DFT results

1. WGa₂ (Cmcm): LAK (remark: doubtful: it includes the strain energy of another functional's geometry) heat of formation 0.1 eV/atom
2. PbSn₂Te₂Se (C2): r2SCAN heat of formation -0.4 eV/atom
3. ordered SrAl₃.₅Ga₀.₅S₇ (P1): r²SCAN+rVV10 heat of formation -1.5 eV/atom
4. Ti2PdSi2 (Immm): PET-OMat-S (machine-learned potential) heat of formation -0.8 eV/atom
5. Ca₂GaIO₆ (R3): r2SCAN heat of formation -1.9 eV/atom
6. SnGe8Pb3 (Pmm2): PET-MAD-S 1.6 (machine-learned potential) heat of formation 0.1 eV/atom
7. ordered Cs₀.₅K₀.₅HI₂ (I422): PBEsol heat of formation -0.9 eV/atom
8. Pt₂CuIn (I4/mmm): PBEsol heat of formation -0.4 eV/atom
9. Pd₂PtTeS₄Se (P1): r²SCAN+rVV10 (remark: doubtful: it includes the strain energy of another functional's geometry) heat of formation -0.4 eV/atom
10. SrPt₂As₂ (I4/mmm): SCAN+rVV10 (remark: doubtful: it includes the strain energy of another functional's geometry) heat of formation -0.9 eV/atom
11. NbIrRhPt (Pmmm): r2SCAN heat of formation -0.6 eV/atom
12. ZrW3B4 (Pmm2): r2SCAN heat of formation -0.5 eV/atom
13. Zn₄Mg₂Se₄TeS (Cm): HSE06 heat of formation -1.0 eV/atom
14. V₅RhSi₂ (P4̄m2): SOGGA (remark: doubtful: it includes the strain energy of another functional's geometry) heat of formation -0.7 eV/atom
15. Mo2SSe3 (P-3m1): r2SCAN (remark: doubtful: it includes the strain energy of another functional's geometry) heat of formation -0.5 eV/atom
16. YCuSSe (Cmm2): r2SCAN heat of formation -1.5 eV/atom